DFT results

Calculations on rhombohedral SmTlK2I6 in R3 with r2SCAN+rVV10 yield an effective hole mass parallel to the ab plane of 1.8 m0 and a hole effective mass along the c axis of 3.4 m0. Calculations on CsSeO3F in P21/c with r2SCAN meta-GGA yield a principal EFG component Vzz at the F site of 21.2 ×10²¹ V/m² and an EFG asymmetry (F) of 0.01.